Compound & Space group & Functional & Result \\
\hline
RbGaSbH & P3m1 & SevenNet-0+D3(BJ) (machine-learned potential) & GH 11.28 GPa; VRH Young's modulus 29.70 GPa; C11 44.06 GPa; C12 19.20 GPa; C13 19.18 GPa; C33 40.35 GPa \\
MgZnSe2 & P3m1 & PET-OMAD-S (machine-learned potential) & GH 18.03 GPa; VRH Young's modulus 48.59 GPa; structural energy difference relative to the P-4m2 form 3.57 meV per atom; Poisson's ratio (Hill) 0.348; polycrystalline longitudinal sound velocity 4.266 km s⁻¹; aggregate shear-wave velocity VS 2.062 km s⁻¹ \\
HfTiAg & P4/nmm & MACE-MPA-0 (machine-learned potential) & GH 42.61 GPa; VRH Young's modulus 113.2 GPa; C11 181.9 GPa; C12 55.24 GPa; C13 98.06 GPa; C33 124.7 GPa \\
LuSbTe & I4/mmm & r2SCAN & GH 35.90 GPa; VRH Young's modulus 91.42 GPa; C11 122.2 GPa; C12 65.61 GPa; C13 27.81 GPa; C33 122.4 GPa \\